crystal & symmetry & system & theory & DOS near E$_{F}$ (about ±0.4 eV) [states/eV per atom] \\
\hline
TaW2MoS8 & P-6m2 & N substituting for S (site 4 of 4), 1 in 24 & vdW-DF2 & 0.189 \\